According to PET-MAD-S 1.6 (machine-learned potential), tetragonal Sn$_2$V$_5$Nb [P$\bar{4}$m2] has a polycrystalline shear wave velocity of 2.471 km/s and a Θ$_D$ (elastic) of 331.4 K.
According to Stillinger-Weber (force field), trigonal Cd$_6$S$_3$TeSe$_2$ [P31m] has a polycrystalline shear wave velocity of 2.478 km/s and a Θ$_D$ (elastic) of 272.4 K.
According to PBEsol, tetragonal GaAlZnSe$_4$ [I$\bar{4}$] has a polycrystalline shear wave velocity of 2.315 km/s and a Θ$_D$ (elastic) of 266.8 K.
According to PET-OMAD-S (machine-learned potential), monoclinic BiPd$_3$SbSe$_2$ [C2/m] has a polycrystalline shear wave velocity of 1.325 km/s and a Θ$_D$ (elastic) of 162.6 K.
At the PET-OMAD-S (machine-learned potential) level, SrCa3Si8 [C222] shows a polycrystalline shear wave velocity of 3.646 km/s and a Θ$_D$ (elastic) of 439.6 K.
At the MACE-MPA-0 (machine-learned potential) level, rhombohedral Zr$_4$O$_4$Te$_3$S [R3] shows a polycrystalline shear wave velocity of 2.189 km/s and a Θ$_D$ (elastic) of 283.9 K.
According to MACE-MPA-0+D3(BJ) (machine-learned potential), triclinic Hf$_4$As$_2$O$_4$BrCl [P1] has a polycrystalline shear wave velocity of 2.190 km/s and a Θ$_D$ (elastic) of 291.2 K.
At the EAM (force field) level, tetragonal Pt$_5$NiFe$_2$ [I4/mmm] shows a polycrystalline shear wave velocity of 1.955 km/s and a Θ$_D$ (elastic) of 276.6 K.
At the MACE-MPA-0 (machine-learned potential) level, monoclinic Ni$_{12}$PtPd$_2$ [C2/m] shows a polycrystalline shear wave velocity of 2.935 km/s and a Θ$_D$ (elastic) of 426.6 K.
At the MACE-MPA-0 (machine-learned potential) level, Lu3ScS4 [Pm-3m] shows a polycrystalline shear wave velocity of 2.563 km/s and a Θ$_D$ (elastic) of 317.8 K.
At the PET-OMAD-S+D3(BJ) (machine-learned potential) level, Li4ZnCd3P4 [P-43m] shows a polycrystalline shear wave velocity of 3.068 km/s and a Θ$_D$ (elastic) of 396.2 K.
At the MACE-MPA-0 (machine-learned potential) level, monoclinic Pd$_2$TeSe$_3$ [P2$_1$] shows a polycrystalline shear wave velocity of 1.726 km/s and a Θ$_D$ (elastic) of 207.2 K.
According to PET-OMAD-S+D3(BJ) (machine-learned potential), cubic B$_4$AsN$_3$ [P$\bar{4}$3m] has a polycrystalline shear wave velocity of 7.001 km/s and a Θ$_D$ (elastic) of 1169 K.
According to PET-MAD-S 1.6 (machine-learned potential), monoclinic InAlSc$_3$N$_5$ [Cm] has a polycrystalline shear wave velocity of 5.168 km/s and a Θ$_D$ (elastic) of 765.7 K.
According to PET-OMAD-S (machine-learned potential), cubic Cs$_2$BrCl [Fm$\bar{3}$m] has a polycrystalline shear wave velocity of 1.417 km/s and a Θ$_D$ (elastic) of 142.3 K.
At the PET-OMAD-S+D3(BJ) (machine-learned potential) level, Cd5HgS3Te2Se [Pm] shows a polycrystalline shear wave velocity of 1.534 km/s and a Θ$_D$ (elastic) of 171.2 K.